We ran r2SCAN on MgTiN2 in I-42d and found that its average electron effective mass is 0.84 mₑ.
We ran HSE06 on TlGaF6 in R-3 (on the lattice of InGaF6) and found that its average electron effective mass is 0.55 mₑ.
When InGaAl4Se6 in Cm, monoclinic ([010], [001] shear strain component = +1.12%) is calculated with BLYP+D3, the average electron effective mass is 0.33 mₑ.
We ran HSE06 on Cu2ZnZrS4 in Pmn2_1, orthorhombic (remark: doubtful) and found that its average electron effective mass is 1.18 mₑ.
When Sr2MgSe3 in P-3m1, trigonal (fixed Sr2MgS3 cell) is calculated with TASK, the average electron effective mass is 0.37 mₑ.
In the lab, Nb2O5 (phase not stated) shows an electron mass of 3 m_e (density-of-states). When M-Nb2O5 is calculated with HSE06, the average electron effective mass is 0.51 mₑ.
We ran HSE06+D3 on Se2S in P2_1, monoclinic ((001) plane strained biaxially by -2.4%) (remark: doubtful) and found that its average electron effective mass is 0.56 mₑ.
We ran HSE06+D3 on CS2 in Cmce, orthorhombic and found that its average electron effective mass is 1.42 mₑ.
When CsRbCdFeH6 in P3m1, trigonal is calculated with rSCAN, the average electron effective mass is 1.50 mₑ.
When NaHS in Aem2 (on the lattice of AgHS) is calculated with rSCAN, the average electron effective mass is 0.37 mₑ.
When Au2SiSe3 in Cmc2_1, orthorhombic is calculated with HSE06 (remark: doubtful: it relaxed to a cell whose proportions differ from the given one's by over 8%), the average electron effective mass is 0.68 mₑ.
We ran r²SCAN+D3(BJ) on CH3Cl in P2_1/c, monoclinic (pressurized to 2 GPa) and found that its average electron effective mass is 1.28 mₑ.
When vacancy-ordered double perovskite Cs2PtCl6 in Fm-3m, cubic (uniaxially strained by -0.8% along [110]) is calculated with HSE06 (remark: doubtful), the average electron effective mass is 0.79 mₑ.
When COTe in R3m, rhombohedral (pressurized to 2 GPa) is calculated with HISS, the average electron effective mass is 0.77 mₑ.
When MgIn2Se2Te2 in C2, monoclinic is calculated with PBEsol, the average electron effective mass is 0.13 mₑ.
Experiment gives unstrained CdS (hexagonal, P63mc) an electron mass of 0.21 m_e. We ran r²SCAN+D4 on zincblende CdS ([110], [001] shear strain component = +2.25%) and found that its average electron effective mass is 0.15 mₑ.
We ran HSE06+D3(BJ) on C17H22B10 in P-1, triclinic (pressurized to 2 GPa) and found that its average electron effective mass is 3.21 mₑ.
We ran r2SCAN on Li2SrGeSe4 in I-42m, tetragonal (pressurized to 1.5 GPa) and found that its average electron effective mass is 0.38 mₑ.
We ran r2SCAN on ZnTiF6 in Fm-3m, cubic (remark: doubtful) and found that its average electron effective mass is 7.70 mₑ.
When Rb4F3Br in Pmmm, orthorhombic is calculated with r2SCAN, the average electron effective mass is 0.47 mₑ.
We ran HSE06+D3 on SiCl3 in R-3, rhombohedral (biaxially strained by -2.4% in the (0001) plane, cell otherwise fixed) and found that its average electron effective mass is 1.52 mₑ.
We ran r2SCAN on an atomically thin sheet of CoI2 (fixed CdI2 cell) (remark: doubtful) and found that its average electron effective mass is 7.53 mₑ.
We ran r2SCAN on ordered Ga0.2Al0.8As in I-4m2, tetragonal (remark: doubtful) and found that its average electron effective mass is 0.33 mₑ.
We ran PBEsol on Hf3Si2O10 in R-3m, rhombohedral and found that its average electron effective mass is 1.05 mₑ.
We ran LDA on ordered Cd0.75Hg0.25S in Pmm2, orthorhombic and found that its average electron effective mass is 0.06 mₑ.
When unstrained WO3 (P21/c) is measured, the electron mass is 0.9 m_e (298 K, approximate value). When hexagonal WO3 in P6/mmm (-1% biaxial strain in the (11-20) plane) is calculated with MS-PBEl, the average electron effective mass is 0.26 mₑ.
We ran r²SCAN+rVV10 on Ag2Mo2O7 in P-1, triclinic ((100) plane strained biaxially by +2%) (remark: doubtful) and found that its average electron effective mass is 1.96 mₑ.
When La3CuZrS7 in P6_3, hexagonal ((10-10) plane strained biaxially by -2.4%) is calculated with PBEsol (remark: doubtful), the average electron effective mass is 1.07 mₑ.
We ran PBEsol on MgS in R3m and found that its average electron effective mass is 0.25 mₑ.
When Ga2Al5As2Sb5 in R3m is calculated with r2SCAN, the average electron effective mass is 0.12 mₑ.
We ran PBEsol on Mg3Cd3Se2Te4 in P3m1 and found that its average electron effective mass is 0.12 mₑ.
When MgLi2SiTe4 in I-42m, tetragonal is calculated with r²SCAN-L, the average electron effective mass is 0.41 mₑ.